According to r2SCAN ΔSCF on r2SCAN+rVV10 geometries, an N atom (in C9H16HfN2; bonded to 2 C and Hf, and to Hf of the surface; N-C 1.48 Å, N-Hf 2.23 Å, N-surface Hf 2.44 Å) of the adsorbed product of the step O-Hf(C5H5)(NMe2)2* + O → O-Hf(C5H5)(NMe2)(NMeCH2)* + OH (earlier: HfCp(NMe2)3 binds at O-H and loses NMe2 as HNMe2) on surface-hydroxylated m-HfO2(-111) (2.3 OH_t and 2.3 OH_br per nm²) (coverage 0.76 per nm²) (remark: not checked against measurements; the product may have lower forms) has a core-level N 1s binding-energy shift (relative to N bonded to 2 C and Hf in gaseous HfCp(NMe2)3, a mean over 3 such atoms) of 0.25 eV, an initial-state part of the N 1s shift (relative to N bonded to 2 C and Hf in gaseous HfCp(NMe2)3, a mean over 3 such atoms) of 1.33 eV and a final-state (screening) part of the N 1s shift (relative to N bonded to 2 C and Hf in gaseous HfCp(NMe2)3, a mean over 3 such atoms) of -1.08 eV.